Compound; Space group; Case; Method; Remark; Result; observed
KBi₂NbO₆; R3; -; DFT (PBEsol); doubtful; harmonic mean of the directional hole effective masses 3.843 mₑ; -
perovskite MgGeO3; Pnma; -; DFT-LDA; doubtful; harmonic mean of the directional hole effective masses 1.406 mₑ; -
Na₂InBiI₆; R3; +0.5% (0001) biaxial strain; DFT (PBEsol); -; "harmonic mean of the directional hole effective masses 0.375 mₑ; total energy per atom referenced to zero strain 0.066 meV/atom; mean in-plane stress (negative in compression) 0.071 GPa"; -
C₆H₅NO₃; P2₁/m; -; r2SCAN+D3(BJ); -; harmonic mean of the directional hole effective masses 2.662 mₑ; -
SbInF₆; R-3; -; r2SCAN meta-GGA; doubtful; harmonic mean of the directional hole effective masses 1.714 mₑ; -
Ca₂Sr₂SiGe; P-4m2; -; AK13; doubtful; harmonic mean of the directional hole effective masses 1.124 mₑ; -
GeS2; I-42d; +1% biaxial strain in the (100) plane; GLLB-SC; -; harmonic mean of the directional hole effective masses 0.760 mₑ; -
CuNbO₃; R-3; -; DFT (PBEsol); doubtful; harmonic mean of the directional hole effective masses 4.362 mₑ; -
Tl2CdGeS4; I-42m; -; TM; -; harmonic mean of the directional hole effective masses 0.645 mₑ; -
CdZnTe₂; P-4m2; -; r2SCAN meta-GGA; -; "harmonic mean of the directional hole effective masses 0.220 mₑ; median energy of optical transitions 4.646 eV"; -
LiCuS; Cmcm; -; r2SCAN meta-GGA; -; harmonic mean of the directional hole effective masses 0.367 mₑ; -
cubic BAs; F-43m; -; DFT-LDA; -; harmonic mean of the directional hole effective masses 0.233 mₑ; -
LiCd₂GaS₄; I-4; +4.5% (001) biaxial strain; GLLB-SC; -; harmonic mean of the directional hole effective masses 0.621 mₑ; -
K₅AgO₂Se; P4/mmm; under uniaxial strain of -2% in the [001] direction; r2SCAN+rVV10; doubtful; harmonic mean of the directional hole effective masses 2.074 mₑ; -
PbZrSi₂O₇; C2; -; vdW-DF; doubtful; harmonic mean of the directional hole effective masses 1.832 mₑ; -
β-SiC; -; +2% (111) biaxial strain, out-of-plane dimension fixed; GFN1-xTB (tight binding); -; "harmonic mean of the directional hole effective masses 0.762 mₑ; total energy per atom referenced to zero strain 14.19 meV/atom; mean in-plane stress (negative in compression) 9.652 GPa"; unstrained SiC (3C, F-43m): hole mass = 0.45 m_e
Sr₄PbS₅; I4/mmm; -; LAK; -; harmonic mean of the directional hole effective masses 0.297 mₑ; -
CAsF₅N₂OTe₂; P2₁/c; -; N12; doubtful; harmonic mean of the directional hole effective masses 3.682 mₑ; -
InAlPAs; P3m1; under uniaxial strain of +3% in the [1-100] direction; r2SCAN+D3(BJ); -; "harmonic mean of the directional hole effective masses 0.237 mₑ; total energy per atom referenced to zero strain 6.753 meV/atom; uniaxial normal stress (compression negative) 3.063 GPa"; -
NiGeF₄; C2/c; external pressure of 3 GPa; DFT (PBEsol); doubtful; harmonic mean of the directional hole effective masses 3.892 mₑ; -
CsRbPdGe₂; P-6m2; -; OFR2; -; harmonic mean of the directional hole effective masses 0.558 mₑ; -
Ag₂HfSO₆; Fm-3m; external pressure of 10 GPa; DFT (PBEsol); doubtful; harmonic mean of the directional hole effective masses 3.104 mₑ; -
AsFBr₂; Cm; using the AsFCl₂ cell parameters; r2SCAN+D3(BJ); doubtful: it relaxed to a cell whose proportions differ from the given one's by over 8%; harmonic mean of the directional hole effective masses 1.244 mₑ; -
KTlCdSiS₄; I222; -; DFT (PBEsol); -; harmonic mean of the directional hole effective masses 1.347 mₑ; -